Computed values

- TlNaCsPO4 (I-4): WC volume per atom 17.4 Å³ per atom
- Ni2MgO3 (Cmmm): GGA-PBEsol formation energy per atom -1.18 eV/atom
- Mg4SSe2Te (C2): r²SCAN energy difference ΔE with respect to the P-4m2 ordered configuration -0.998 meV atom⁻¹
- Ga2Pd5Mg (I4/mmm), constrained to the MgPd5Cd2 lattice: r²SCAN DOS near E_F (about ±0.2 eV) 0.370 states/eV per atom, G_H 31.72 GPa, modulus of elasticity (Hill average) 85.35 GPa, elastic tensor component C11 136.9 GPa, elastic tensor component C12 56.69 GPa, elastic tensor component C13 82.82 GPa
- RuLaN2 (P3121): r²SCAN DOS near E_F (about ±0.4 eV) 0.589 states/eV per atom
- RePd5 (Cmmm), -1.2% biaxial strain in the (001) plane: HSE DOS near E_F (about ±0.2 eV) 0.629 states/eV per atom, strain energy per atom 3.942 meV atom⁻¹, mean in-plane normal stress in the tension-positive convention -3.759 GPa
- Nb4Ru5Ag (C2/m): LDA (VWN) DOS near E_F (about ±0.2 eV) 0.621 states/eV per atom
- B2CSe (I-42d): r²SCAN hole effective mass (harmonic mean over directions) 0.332 m0
- NbTi (Pmm2): GGA-PBEsol bulk modulus B_0 144 GPa
- HgPbBaO2Cl2 (Cm): TPSS electron band mass 0.85 m0
- CH3F (P21/c): rMS-RPBEl (remark: doubtful: it includes the strain energy of another functional's geometry) formation energy per atom -0.53 eV/atom
- BaKTeF (P4/nmm): r²SCAN electron band mass 0.60 m0
- MoNbSiC3 (P3m1): SCAN DOS near E_F (about ±0.4 eV) 0.337 states/eV per atom
- TaLu2LaO7 (Cmcm): GGA-PBEsol (remark: doubtful: two programs disagree under PBEsol) extinction coefficient k at 193 nm 1.041
- NiPd8Fe2 (C2/m): GGA-PBEsol volume per atom 13.8 Å³ per atom
- Al12Ru3Fe (Amm2), biaxially strained by -2.25% in the (001) plane: SG4 strain energy per atom 13.04 meV atom⁻¹, mean in-plane normal stress in the tension-positive convention -5.706 GPa
- BiTe2 (C2/m): WC DOS near E_F (about ±0.2 eV) 0.277 states/eV per atom
- Pd7In (I4/mmm): GFN1-xTB (tight binding) elastic tensor component C44 41.67 GPa, ν_H 0.397, polycrystalline longitudinal elastic wave velocity v_l 3.950 km/s, transverse elastic wave velocity in the polycrystal 1.633 km/s, elastic Debye temperature θ_D 218.8 K
- AlSc5Te4 (I4/m), 0.5 GPa: HSE DOS near E_F (about ±0.2 eV) 0.357 states/eV per atom
- NiPdScMg (F-43m): r²SCAN formation energy per atom -0.57 eV/atom
- CoRu3WSi5 (P4mm): PET-OMat-S (machine-learned potential) volume per atom 12.6 Å³ per atom
- W2Ta5 (C2/m), biaxially strained by -1.5% in the (001) plane: GGA-PBEsol DOS near E_F (about ±0.2 eV) 0.894 states/eV per atom, strain energy per atom 8.881 meV atom⁻¹, mean in-plane normal stress in the tension-positive convention -5.758 GPa
- PdCo2Fe9 (P4/mmm): DFT-LDA theoretical energy band gap 0.00 eV
- CoCaC (P4/nmm): MS-B86bl theoretical energy band gap 0.00 eV